crystal; symmetry; case; experimental value; method; result
rhombohedral Cu1 In1 Te2; R3m, No. 160; -; Cu1 In1 Te2 (chalcopyrite, I-42d): density = 6.1 g/cm³; r²SCAN; "length of lattice vector a 4.392 Å; cell parameter along the c axis 21.75 Å; density 5.944 g/cm^3; average nearest-neighbour interatomic distance 2.645 Å; Cu–neighbour distance averaged over the 4 closest atoms 2.606 Å"
orthorhombic ordered GaP0.5As0.25Sb0.25; P2221, No. 17; Te_As, 1 in 4; -; r²SCAN; "length of lattice vector a 5.759 Å; unit-cell parameter b 11.33 Å; cell parameter along the c axis 5.733 Å; ⟨d_NN⟩ (dopant site, 4-fold coordination) 2.676 Å; change in cell volume per atom 2.345 %"
MgCdHgS3; Cm; -; -; r²SCAN; "length of lattice vector a 21.38 Å; unit-cell parameter b 4.131 Å; cell parameter along the c axis 6.707 Å"
ferroelectric LiTaO3; R3c, No. 161; Nb_Li, 1 in 8; -; r²SCAN; "length of lattice vector a 5.149 Å; cell parameter along the c axis 13.94 Å; ⟨d_NN⟩ (dopant site, 6-fold coordination) 2.189 Å; change in cell volume per atom 1.470 %"
rhombohedral La1 Sb1 Te1 Y1; R3m, No. 160; -; -; r²SCAN; "length of lattice vector a 4.490 Å; cell parameter along the c axis 22.11 Å"
monoclinic ordered HfSn0.5Ge0.5O4; Pm, No. 6; N_O (site 5 of 8), 1 in 16; -; r²SCAN; "length of lattice vector a 4.715 Å; unit-cell parameter b 3.153 Å; cell parameter along the c axis 9.462 Å; ⟨d_NN⟩ (dopant site, 3-fold coordination) 2.128 Å; change in cell volume per atom 0.846 %"
AuSnBi; P3m1; Li substituting for Sn, 1 in 9; -; r²SCAN; "length of lattice vector a 4.161 Å; cell parameter along the c axis 5.279 Å; ⟨d_NN⟩ (dopant site, 3-fold coordination) 2.757 Å; change in cell volume per atom -2.690 %"
orthorhombic Ba2 O5 Sc2; Pbam, No. 55; Cs_Ba, 1 in 8; -; r²SCAN; "length of lattice vector a 6.003 Å; unit-cell parameter b 11.92 Å; cell parameter along the c axis 4.003 Å; ⟨d_NN⟩ (dopant site, 8-fold coordination) 2.999 Å; change in cell volume per atom 1.753 %"
hexagonal Eu1 P1 Pd1; P63/mmc, No. 194; -; a = 4.15, c = 8.112 Å (Ni2In type); GGA-PBEsol; "length of lattice vector a 4.111 Å; cell parameter along the c axis 8.085 Å; density 8.120 g/cm^3; average nearest-neighbour interatomic distance 2.622 Å; shortest interatomic contact 2.374 Å"
monoclinic ordered W0.75Mo0.25Se0.75Te1.25; Cm, No. 8; Cr_W (site 2 of 3), 1 in 6; -; r²SCAN+rVV10; "length of lattice vector a 28.42 Å; unit-cell parameter b 3.441 Å; cell parameter along the c axis 5.956 Å; ⟨d_NN⟩ (dopant site, 6-fold coordination) 2.583 Å; change in cell volume per atom -0.684 %"
BaMgF4; Cmc21; Cl substituting for F (site 3 of 4), 12.5% Cl; -; HSE; "length of lattice vector a 4.018 Å; unit-cell parameter b 14.80 Å; cell parameter along the c axis 6.799 Å; mean separation between the doped site and its nearest neighbour (NN) 2.460 Å; change in cell volume per atom 14.02 %"
monoclinic As1 Pd2 Te1; P21/c, No. 14; Ge_As, 1 in 8; -; r²SCAN; "length of lattice vector a 8.216 Å; unit-cell parameter b 6.559 Å; cell parameter along the c axis 5.887 Å; ⟨d_NN⟩ (dopant site, 7-fold coordination) 2.631 Å; change in cell volume per atom -0.231 %"